Computed values

Crystal & System & Method & Remark & log10 of the forward rate constant from the adsorbed state (s⁻¹) at 250 °C \\
\hline
non-crystalline HfO₂ with 6.7 surface OH groups per square nanometer & reaction O-H* + Hf(OiPr)4 → O-Hf(OiPr)3* + iPrOH (Hf(OiPr)4 = tetraisopropoxohafnium) at a full inhibitor layer of aniline (bound by aniline + OH* → C6H6N* + H2O; 4.2 per nm²), less one molecule per cell,, supercell area 1.19 nm², p_gas = 10 Pa & transition-state theory on optB88-vdW//r²SCAN+rVV10 & not checked against measurements; crowded by its periodic images; from a constrained structure, not a true saddle; one patch of a glass that a learned potential made; the true top may be higher; with estimated vibrations & 2.1 \\
non-crystalline SiO₂ with 4.1 surface OH groups per square nanometer & reaction O-[C10H23Si]* + Hf(NMe2)4 → O-Hf(NMe2)3* + [C10H23Si]NMe2 (Hf(NMe2)4 = tetrakis(dimethylamido)hafnium) at a full inhibitor layer of (dimethylamino)dimethyl(octyl)silane (bound by SiMe2(nOct)(NMe2) + H* → SiC10H23* + C2H7N; 2.8 per nm²), less one molecule per cell,, supercell area 1.45 nm², p_gas = 10 Pa & transition-state theory on ωB97M-V//r²SCAN+rVV10 & not checked against measurements; a higher saddle may lie on the way; an unconfirmed saddle; one patch of a glass that a learned potential made; the reference layer relaxed to a lower form; the slab has a lower form; with estimated vibrations & -14.6 \\